compound & space group & method & result \\
\hline
LaAuZn & Pnma & r2SCAN meta-GGA & absolute value of eQV_zz/h at the zinc nucleus 19.3 MHz; maximum zinc nuclear quadrupole resonance (NQR) frequency 5.80 MHz \\
RaYCuFeO$_5$ & P4mm & r2SCAN+U & absolute value of eQV_zz/h at the copper nucleus 40.7 MHz; maximum copper nuclear quadrupole resonance (NQR) frequency 20.3 MHz; Fe-site V$_{zz}$ -0.76 ×10²¹ V/m²; (V$_{xx}$ − V$_{yy}$)/V$_{zz}$ at the Fe site 0.00 \\
CrMnP & Pnma & r2SCAN meta-GGA & absolute value of eQV_zz/h at the manganese nucleus 21.8 MHz; maximum manganese nuclear quadrupole resonance (NQR) frequency 6.44 MHz; P-site V$_{zz}$ 2.86 ×10²¹ V/m²; (V$_{xx}$ − V$_{yy}$)/V$_{zz}$ at the P site 0.56 \\
TlAgCuBr$_3$ & P2$_1$/m & r2SCAN+rVV10 & absolute value of eQV_zz/h at the copper nucleus 6.58 MHz; maximum copper nuclear quadrupole resonance (NQR) frequency 3.29 MHz \\
Ni$_2$CoSi & P4/mmm & r2SCAN meta-GGA & absolute value of eQV_zz/h at the cobalt nucleus 40.0 MHz; maximum cobalt nuclear quadrupole resonance (NQR) frequency 8.57 MHz; Si-site V$_{zz}$ 0.53 ×10²¹ V/m²; (V$_{xx}$ − V$_{yy}$)/V$_{zz}$ at the Si site 0.00 \\
Ba$_4$SbP & P4/mmm & r2SCAN+rVV10 & absolute value of eQV_zz/h at the antimony nucleus 8.98 MHz; maximum antimony nuclear quadrupole resonance (NQR) frequency 2.69 MHz; P-site V$_{zz}$ 0.09 ×10²¹ V/m²; (V$_{xx}$ − V$_{yy}$)/V$_{zz}$ at the P site 0.00 \\
TaNbO$_4$ & P2/c & r2SCAN meta-GGA & absolute value of eQV_zz/h at the niobium nucleus 65.6 MHz; maximum niobium nuclear quadrupole resonance (NQR) frequency 10.9 MHz \\
Zr$_6$In$_2$Al & P$\bar{6}$2m & r2SCAN meta-GGA & absolute value of eQV_zz/h at the aluminum nucleus 3.73 MHz; maximum aluminum nuclear quadrupole resonance (NQR) frequency 1.12 MHz \\
Zr$_2$Co$_3$Cu & P6$_3$/mmc & r2SCAN meta-GGA & absolute value of eQV_zz/h at the cobalt nucleus 15.8 MHz; maximum cobalt nuclear quadrupole resonance (NQR) frequency 3.38 MHz; Cu-site V$_{zz}$ -3.98 ×10²¹ V/m²; (V$_{xx}$ − V$_{yy}$)/V$_{zz}$ at the Cu site 0.00; absolute value of eQV_zz/h at the copper nucleus 21.2 MHz; maximum copper nuclear quadrupole resonance (NQR) frequency 10.6 MHz \\
LiSO$_3$F & C2/m & r2SCAN+rVV10 & absolute value of eQV_zz/h at the sulfur nucleus 14.7 MHz; maximum sulfur nuclear quadrupole resonance (NQR) frequency 7.39 MHz; F-site V$_{zz}$ 24.4 ×10²¹ V/m²; (V$_{xx}$ − V$_{yy}$)/V$_{zz}$ at the F site 0.03 \\
HfPdAg & I4mm & r2SCAN meta-GGA & absolute value of eQV_zz/h at the palladium nucleus 102 MHz; maximum palladium nuclear quadrupole resonance (NQR) frequency 30.6 MHz; Ag-site V$_{zz}$ -4.69 ×10²¹ V/m²; (V$_{xx}$ − V$_{yy}$)/V$_{zz}$ at the Ag site 0.00 \\
SrIr$_3$Ga$_4$ & P4/mmm & r2SCAN meta-GGA & absolute value of eQV_zz/h at the gallium nucleus 3.67 MHz; maximum gallium nuclear quadrupole resonance (NQR) frequency 1.85 MHz \\
Ba$_2$CaAlSn$_2$ & Ibam & r2SCAN meta-GGA & absolute value of eQV_zz/h at the calcium nucleus 1.95 MHz; maximum calcium nuclear quadrupole resonance (NQR) frequency 0.401 MHz; Al-site V$_{zz}$ 0.70 ×10²¹ V/m²; (V$_{xx}$ − V$_{yy}$)/V$_{zz}$ at the Al site 0.36; absolute value of eQV_zz/h at the aluminum nucleus 2.48 MHz; maximum aluminum nuclear quadrupole resonance (NQR) frequency 0.726 MHz \\
La$_2$ZnPdO$_6$ & P2$_1$/c & r2SCAN meta-GGA & absolute value of eQV_zz/h at the zinc nucleus 1.21 MHz; maximum zinc nuclear quadrupole resonance (NQR) frequency 0.359 MHz \\
Ca$_2$PdPt$_3$Sn$_4$ & P$\bar{4}$m2 & r2SCAN meta-GGA & absolute value of eQV_zz/h at the palladium nucleus 69.7 MHz; maximum palladium nuclear quadrupole resonance (NQR) frequency 20.9 MHz \\
CaMn$_2$O$_6$ & C2/m & r2SCAN+U & absolute value of eQV_zz/h at the manganese nucleus 20.7 MHz; maximum manganese nuclear quadrupole resonance (NQR) frequency 6.12 MHz \\
K$_8$CaSe$_6$ & I$\bar{4}$2m & r2SCAN+rVV10 & absolute value of eQV_zz/h at the calcium nucleus 3.05 MHz; maximum calcium nuclear quadrupole resonance (NQR) frequency 0.654 MHz \\
K$_2$Zn$_2$MnTe$_4$ & C2/m & r2SCAN+rVV10 & absolute value of eQV_zz/h at the zinc nucleus 8.01 MHz; maximum zinc nuclear quadrupole resonance (NQR) frequency 2.36 MHz; Mn-site V$_{zz}$ 6.95 ×10²¹ V/m²; (V$_{xx}$ − V$_{yy}$)/V$_{zz}$ at the Mn site 0.05; absolute value of eQV_zz/h at the manganese nucleus 55.4 MHz; maximum manganese nuclear quadrupole resonance (NQR) frequency 16.6 MHz \\
KHAs$_2$O$_6$ & P2$_1$/c & r2SCAN meta-GGA & absolute value of eQV_zz/h at the hydrogen nucleus 0.210 MHz; maximum hydrogen nuclear quadrupole resonance (NQR) frequency 0.164 MHz \\
SrPt$_3$Ge & P4/nmm & r2SCAN meta-GGA & absolute value of eQV_zz/h at the germanium nucleus 36.2 MHz; maximum germanium nuclear quadrupole resonance (NQR) frequency 6.03 MHz \\
Sr$_2$Au$_4$Zn$_3$Bi & P$\bar{4}$m2 & r2SCAN meta-GGA & absolute value of eQV_zz/h at the bismuth nucleus 248 MHz; maximum bismuth nuclear quadrupole resonance (NQR) frequency 41.3 MHz \\
V$_2$Mo$_2$Al$_3$ & R$\bar{3}$m & r2SCAN meta-GGA & absolute value of eQV_zz/h at the molybdenum nucleus 0.458 MHz; maximum molybdenum nuclear quadrupole resonance (NQR) frequency 0.138 MHz \\
Cu$_5$AlGe & P4/mmm & r2SCAN meta-GGA & absolute value of eQV_zz/h at the germanium nucleus 33.6 MHz; maximum germanium nuclear quadrupole resonance (NQR) frequency 5.59 MHz \\
C$_{12}$H$_{12}$ClNO$_3$ & P$\bar{1}$ & r2SCAN+rVV10 & absolute value of eQV_zz/h at the chlorine nucleus 69.3 MHz; maximum chlorine nuclear quadrupole resonance (NQR) frequency 34.7 MHz \\
Ti$_2$Ta$_2$Co & I4/mmm & r2SCAN meta-GGA & absolute value of eQV_zz/h at the tantalum nucleus 768 MHz; maximum tantalum nuclear quadrupole resonance (NQR) frequency 165 MHz; Co-site V$_{zz}$ -4.10 ×10²¹ V/m²; (V$_{xx}$ − V$_{yy}$)/V$_{zz}$ at the Co site 0.00; absolute value of eQV_zz/h at the cobalt nucleus 41.6 MHz; maximum cobalt nuclear quadrupole resonance (NQR) frequency 8.92 MHz \\
BaCe$_2$CoS$_5$ & I4/mcm & r2SCAN meta-GGA & absolute value of eQV_zz/h at the cobalt nucleus 37.3 MHz; maximum cobalt nuclear quadrupole resonance (NQR) frequency 8.00 MHz \\
ScTi$_2$Ir$_3$ & P4/mmm & r2SCAN meta-GGA & absolute value of eQV_zz/h at the titanium nucleus 3.60 MHz; maximum titanium nuclear quadrupole resonance (NQR) frequency 0.772 MHz \\
RbHI & C2/m & r2SCAN+rVV10 & absolute value of eQV_zz/h at the hydrogen nucleus 0.210 MHz; maximum hydrogen nuclear quadrupole resonance (NQR) frequency 0.159 MHz; I-site V$_{zz}$ -1.09 ×10²¹ V/m²; (V$_{xx}$ − V$_{yy}$)/V$_{zz}$ at the I site 0.60; absolute value of eQV_zz/h at the iodine nucleus 18.1 MHz; maximum iodine nuclear quadrupole resonance (NQR) frequency 5.12 MHz \\
KMn(SeO$_4$)$_2$ & P$\bar{1}$ & r2SCAN meta-GGA & absolute value of eQV_zz/h at the manganese nucleus 33.9 MHz; maximum manganese nuclear quadrupole resonance (NQR) frequency 10.0 MHz; Se-site V$_{zz}$ -6.84 ×10²¹ V/m²; (V$_{xx}$ − V$_{yy}$)/V$_{zz}$ at the Se site 0.79 \\
NbV3Cr4 & P4/mmm & r2SCAN meta-GGA & absolute value of eQV_zz/h at the chromium nucleus 2.52 MHz; maximum chromium nuclear quadrupole resonance (NQR) frequency 1.28 MHz \\
ScHfN2 & P4/mmm & r2SCAN meta-GGA & absolute value of eQV_zz/h at the hafnium nucleus 252 MHz; maximum hafnium nuclear quadrupole resonance (NQR) frequency 54.1 MHz \\
RbMg$_2$Cl$_5$ & Cmcm & r2SCAN+rVV10 & absolute value of eQV_zz/h at the magnesium nucleus 6.75 MHz; maximum magnesium nuclear quadrupole resonance (NQR) frequency 1.97 MHz \\